Within DFT (PBEsol), CsTiSeS2 (space group P-1) is found to have a theoretical E$_g$ (direct) of 0.911 eV. Within DFT (r2SCAN), the (10-10) surface of MoNi5 (space group P-62m) (11.3 Å film) is found to have a surface formation energy of 2.66 J/m^2. Within MACE-MPA-0 (machine-learned potential), $\mathrm{Zr_{Ti}}$ in TiV$_5$W$_2$ (space group I4/mmm, tetragonal) (1 in every 4 substituted) is found to have an energy of substitution of 0.81 eV. Within AM05, the (001) surface of Zr2ZnC (space group Cmcm) (6.8 Å film) (remark: doubtful: it includes the strain energy of another functional's geometry) is found to have a surface formation energy of 1.90 J/m^2. Within r2SCAN-L, La$_4$Ni$_3$Pb$_4$ (space group R3, rhombohedral) is found to have a DOS within ~0.4 eV of E$_F$ of 0.745 states/eV per atom. A (11$\bar{2}$0)-oriented surface of Hf$_3$Ti$_2$In$_3$ (space group P6$_3$/mcm, hexagonal) (8.2 Å thick layer) was studied in DFT (r2SCAN), where its DOS within ~0.2 eV of E$_F$ equals 1.368 states/eV per atom. Ta$_2$Mo (space group C2/m, monoclinic) was studied in DFT (r2SCAN), where its DOS within ~0.2 eV of E$_F$ equals 0.806 states/eV per atom. TaWO4 (space group Cm) was studied in r2SCAN+D3(BJ) (remark: doubtful: the average over energy may be far from the value at the Fermi level itself, and can even change the other way), where its DOS within ~0.4 eV of E$_F$ equals 0.367 states/eV per atom. A (100)-oriented surface of MgHg$_2$Se$_3$ (space group Imm2, orthorhombic) (10.8 Å thick layer) was studied in r2SCAN+SOC (remark: doubtful: it includes the strain energy of another functional's geometry), where its surface formation energy equals 0.30 J/m^2. Within DFT (PBEsol), Ge substituting for Li in ilmenite-type LiNbO3 (space group R-3) (1 in 8) (remark: doubtful: the moment doesn't fit the electron count, so bands are partly filled on this k-mesh) is found to have a total spin moment m$_s$ of the cell of 0.852 μ_B and a maximum site-projected spin moment of 0.059 μ_B. A neutral Ge vacancy (3-fold site) in Sr2Au2Ge3 (space group P21/m) (28-atom cell) was studied in hybrid DFT (HSE06), where its DOS within ~0.4 eV of E$_F$ equals 0.303 states/eV per atom. Within DFT (r2SCAN), a neutral Se vacancy (5-fold site) in Hf3BSe3 (space group P21/m) (28-atom cell, from the pure elements) is found to have a defect formation energy of 4.01 eV. A (100) thin film of Fr$_2$SnI$_4$ (approximately 12 Å thick, indexed in the ordered unit cell, with Cl on the outermost I sites) was studied in DFT (r2SCAN), where its E$_{vac}$ − E$_{VBM}$ equals 4.68 eV. Within r2SCAN+D3(BJ), $\mathrm{Ge_{Ta}}$ (site 2 of 2) in Bi$_4$Ta$_2$O$_{11}$ (space group P$\bar{1}$, triclinic) (1 in every 4 substituted) is found to have a total spin moment m$_s$ of the cell of 1 μ_B and a maximum site-projected spin moment of 0.188 μ_B. A (10$\bar{1}$1)-oriented surface of FePt$_4$ (space group R$\bar{3}$m, rhombohedral) (7.1 Å thick layer) was studied in DFT (PBEsol), where its E$_{vac}$ − E$_F$ equals 5.58 eV. Within hybrid DFT (HSE06), a (11$\bar{2}$0)-oriented surface of FeCo$_4$Ni (space group P3m1, trigonal) (3.7 Å thick layer) is found to have a theoretical band gap of 0.00 eV.